Simulation summary

We ran r²SCAN+U on cubic cesium nickel palladium chloride (Cs₂NiPdCl₆) in No. 225 and found that its largest atom-resolved magnetic moment is 1.57 μB and its magnetic polarization J is 0.00 T.
When tetragonal barium manganese iron arsenide (Ba₂Mn₃FeAs₄) in No. 132 is calculated with r2SCAN, the largest atom-resolved magnetic moment is 3.88 μB, the magnetic polarization J is 0.00 T, the magnitude of the spin polarization at the Fermi level is 0.0 % and the E(lowest non-FM order) − E(FM) is -312 meV per magnetic atom.
We ran r²SCAN+U on Sr4MnRuO8 in Cmmm (remark: the magnetic order is undecided) and found that its largest atom-resolved magnetic moment is 3.32 μB, its magnetic polarization J is 0.00 T and its E(lowest non-FM order) − E(FM) is -21 meV per magnetic atom.
We ran r2SCAN on hexagonal barium titanium technetium oxide (Ba₃TiTc₂O₉) in No. 194 and found that its largest atom-resolved magnetic moment is 1.43 μB, its magnetic polarization J is 0.00 T and its E(lowest non-FM order) − E(FM) is -126 meV per magnetic atom.
We ran r2SCAN on orthorhombic intermetallic Fe₇Pt₂Ga in No. 65 and found that its largest atom-resolved magnetic moment is 3.13 μB, its magnetic polarization J is 1.84 T, its magnitude of the spin polarization at the Fermi level is 58 % and its E(lowest non-FM order) − E(FM) is 65 meV per magnetic atom.
When tetragonal copper iron iodide (Cu₂FeI₄) in No. 121 is calculated with r²SCAN+rVV10, the largest atom-resolved magnetic moment is 3.38 μB, the magnetic polarization J is 0.00 T and the E(lowest non-FM order) − E(FM) is -8 meV per magnetic atom.
We ran r²SCAN+rVV10 on monoclinic beryllium niobium fluoride (BeNbF₆) in No. 12 (remark: the magnetic order is undecided) and found that its largest atom-resolved magnetic moment is 0.44 μB, its magnetic polarization J is 0.00 T and its E(lowest non-FM order) − E(FM) is 0.0 meV per magnetic atom.
When orthorhombic lithium barium manganese oxide (LiBaMnO₃) in No. 71 is calculated with r²SCAN+U, the largest atom-resolved magnetic moment is 3.22 μB and the magnetic polarization J is 0.52 T.
When Ta3Co3C in Fd-3m is calculated with r2SCAN (remark: the magnetic order is undecided), the largest atom-resolved magnetic moment is 1.72 μB, the magnetic polarization J is 0.55 T and the magnitude of the spin polarization at the Fermi level is 0.0 %.
In the lab, Fe2O3 (hematite, R-3c) shows an ordered moment of 4.9 μB (for Fe, bulk). In the lab, Fe2O3 (maghemite (γ)) shows a saturation magnetisation of 0.54 T (298 K). We ran r²SCAN+U on Fe2O3 in C2/c and found that its largest atom-resolved magnetic moment is 3.96 μB, its magnetic polarization J is 0.53 T and its E(lowest non-FM order) − E(FM) is -271 meV per magnetic atom.
We ran r2SCAN on cubic intermetallic Gd₂RhIr in No. 225 and found that its largest atom-resolved magnetic moment is 7.09 μB, its magnetic polarization J is 1.97 T, its magnitude of the spin polarization at the Fermi level is 46 % and its E(lowest non-FM order) − E(FM) is 24 meV per magnetic atom.
We ran r²SCAN+U+rVV10 on triclinic Mn₄AsCl₅ in No. 2 and found that its largest atom-resolved magnetic moment is 4.43 μB, its magnetic polarization J is 0.00 T and its E(lowest non-FM order) − E(FM) is -76.3 meV per magnetic atom.